Calculated properties

r2SCAN+rVV10 run on Cd4BeTe5 (space group I-4) finished: one-dimensional rms displacement of Cd atoms at 298 K = 0.145 Å, one-dimensional rms displacement of Be atoms at 298 K = 0.124 Å, one-dimensional rms displacement of Te atoms at 298 K = 0.121 Å
r2SCAN meta-GGA run on Sr5Sn2Sb (space group I4/mcm) finished: mean atomic volume = 37.0 Å3/atom
r2SCAN meta-GGA run on monoclinic V2O3 finished: θCW = -92 K, velocity of the slowest spin waves = 17 km/s [experiment: V2O3 (R-3c): Curie-Weiss temperature = -600 K (metallic state)]
r2SCAN meta-GGA run on BaPt3Si (space group P4mm) finished: minimum Drude plasma frequency over polarization directions = 3.26 eV, lowest volume plasmon energy Ep = 22.72 eV
r2SCAN meta-GGA run on IrCu4Zn4 (space group I4/mmm) finished: electric field gradient (EFG) Vzz at iridium nuclei = 7.99 ×10²¹ V/m², asymmetry parameter η of the Ir EFG tensor = 0.00, unsigned quadrupole coupling constant (QCC) of Ir = 158 MHz, highest zero-field quadrupole resonance frequency of the Ir nuclei = 78.8 MHz
DD-RSH-CAM run on Ag2GeTeS2 (space group Imm2), Te vacancy finished: (2-/-) thermodynamic transition level above the valence band edge = 1.14 eV, (2-/-) thermodynamic transition level below the conduction band edge = 0.13 eV
r2SCAN meta-GGA run on OsPS (space group P2_1/c), 189Os Mössbauer effect finished: Os quadrupole coupling constant = -13.89 mm/s, electric field gradient (EFG) Vzz at osmium nuclei = -19.5 ×10²¹ V/m², asymmetry parameter η of the Os EFG tensor = 0.11
r2SCAN meta-GGA run on Cu6CrO8 (space group Pm-3) finished: site-averaged Cu spin moment (incl. induced contributions) = 0.75 μ_B, site-averaged Cr spin moment (incl. induced contributions) = 2.05 μ_B
r2SCAN meta-GGA run on Mg8PtZn2 (space group C2/m) finished: electric field gradient (EFG) Vzz at platinum nuclei = -6.98 ×10²¹ V/m², asymmetry parameter η of the Pt EFG tensor = 0.68
r2SCAN + spin-orbit coupling run on C8H18Cl3FeN2O6 (space group C2) finished: iron orbital moment m_orb for the [−0.54 0 1] spin direction = 0.026 μ_B, μ_orb of Fe (spins ∥ b) = 0.018 μ_B
r2SCAN meta-GGA run on CaPt3Ga2 (space group P6/mmm) finished: daylight transmittance of a 10 nm film = 28 %
HSE06 + spin-orbit coupling run on HgZn3O4 (space group Pmn2_1) finished: undoped electrical conductivity over relaxation time along the a axis at 600 K = 4.4e-05 ×10¹⁸ per Ω m s, σb/τ (undoped, 600 K) = 4e-05 ×10¹⁸ per Ω m s, conductivity-to-relaxation-time ratio (undoped, c direction, 600 K) = 4.1e-05 ×10¹⁸ per Ω m s